| Crystal | Case | Functional | Remark | Result |
|---|---|---|---|---|
| clean Si0.5Ge0.5(100)-p(2×2) with asymmetric dimers after uptake of 13.1 O/nm² | surface unit cell of 1.23 nm² | r2SCAN+rVV10 | a rebuilt layer, which a real surface needn't reach; one random arrangement of the alloy | mean Bader charge (added O bonded to 2 Si, with at least one of those over 0.6 Å above it) -1.70 e; mean O-Si bond length (added O bonded to 2 Si, with at least one of those over 0.6 Å above it) 1.632 Å |
| niobium (110) surface, bare before adsorption, with 6.5 × 10¹⁴ Br atoms/cm² adsorbed | surface unit cell of 0.92 nm² | r2SCAN+rVV10 | - | mean Bader charge (added Br bonded to 3 Nb) -0.64 e; mean Br-Nb bond length (added Br bonded to 3 Nb) 2.720 Å |
| gold (100) surface, bare before adsorption, with 3.0 × 10¹⁴ S atoms/cm² adsorbed | surface unit cell of 1.34 nm² | r2SCAN+rVV10 | - | mean Bader charge (added S bonded to 4 Au) -0.33 e; mean S-Au bond length (added S bonded to 4 Au) 2.486 Å |
| 4H-SiC(000-1) with each top C singly capped by H, 12.2 H per nm² of which are replaced by Cl | surface unit cell of 0.98 nm² | r2SCAN+rVV10 | a rebuilt layer, which a real surface needn't reach; on the hexagonally stacked one of this polytype's two terraces | mean Bader charge (added Cl bonded to 1 Si) -0.77 e; mean Cl-Si bond length (added Cl bonded to 1 Si) 2.019 Å |